First-principles data

Within transition-state theory on optB88-vdW//r²SCAN+rVV10, the reaction O-H* + Ru(EtCp)2 → O-Ru(EtCp)* + EtCpH (Ru(EtCp)2 = bis(ethylcyclopentadienyl)ruthenium) at a full inhibitor layer of trimethoxy(phenyl)silane (bound by SiPh(OMe)3 + H* → SiC8H11O2* + CH4O; 2.1 per nm²), less one molecule per cell, on amorphous SiO2 surface bearing 4.1 OH groups per nm² (lateral cell area 1.45 nm², under 10 Pa of gas) (remark: not checked against measurements; one patch of a glass that a learned potential made; the reference layer relaxed to a lower form; the slab has a lower form; with estimated vibrations) is found to have an Arrhenius parameter Ea for the rate constant from the adsorbed state at 250 °C of 1.71 eV, a log10 of the rate constant from the adsorbed state in s⁻¹ at 250 °C of -3.6, a log10 of the rate constant of the reverse reaction in s⁻¹ at 250 °C of 6.9, an Arrhenius activation energy for desorption of the gaseous product at 250 °C of 1.88 eV, a log10(k_des/s⁻¹) of the gaseous product at 250 °C of -2.2 and a log10(forward TOF / s⁻¹) at 250 °C, without the back reaction of -6.5.